DFT results

crystal & system & functional & remark & result \\
\hline
the third transition state in the aqueous cleavage of the Hf-O bond of Hf(OSiH3)2(OH)-OSiH3 (a cluster model of a silicate of Hf) by H3PO4 & 3 further explicit waters, etchant at 1 mol/L, a path on which the metal first binds the new group; at this point: Hf-O breaks & ωB97M-V/SMD//B3LYP-D4 & - & Hf-O Wiberg bond order (bond to the leaving group) 0.12; intrinsic atomic orbital charge on the central Hf 1.74 e; intrinsic atomic orbital charge on the leaving O -0.88 e \\
reaction Ni(cyclo[C(CHCH3)CHCHCHCH])* → Ni* + cyclo[C(CHCH3)CHCHCHCH]* on Ni/Si-terminated NiSi(010) (axes b < a < c) & - & rev-vdW-DF2 & this method missed its lab check; a bond is so stretched that an adsorbate may be little more than its pieces; the barrier may be far too high, as the path may not begin at the reactant's lowest pose; the path may not begin at the reactant's pose & activation barrier from the adsorbed reactant 0.92 eV \\